Calculated properties

- the transition state of the gas-phase ligand exchange Nb(C2H5)F4 + Zn(C2H5)2 → Nb(C2H5)2F3 + Zn(C2H5)F, singlet path: ωB97X-D3(BJ) Nb-F distance (breaking bond) 1.98 Å, Nb-F Mayer bond order (breaking bond) 0.63, Zn-C distance (breaking bond) 2.08 Å, Zn-C Mayer bond order (breaking bond) 0.56, Nb-C distance (forming bond) 2.51 Å, Nb-C Mayer bond order (forming bond) 0.49